Simulation summary

With rVV10, we obtain for As substituting for Se (site 2 of 4) in NbW3Se8 in P-6m2 (1 in 24) a substitution energy E_sub of 1.39 eV.
With PBE+D3(BJ), we obtain for a Te_Se center in Sn2HfS5Se in P3m1, No. 156 (substitution level 1/4) a substitution energy E_sub of 0.77 eV.
With r²SCAN, we obtain for Si substituting for Al (6-fold site) in MgAl2O4 in Imma (1 in 8) (remark: doubtful: the cell isn't fully relaxed) a substitution energy E_sub of 4.96 eV.
Calculations on a Zn_Al center (site 2 of 4) in Al7P3As4 in C2, No. 5 (substitution level 1/14) with LDA (remark: doubtful: it includes the strain energy of another functional's geometry) yield a substitution energy E_sub of 1.48 eV.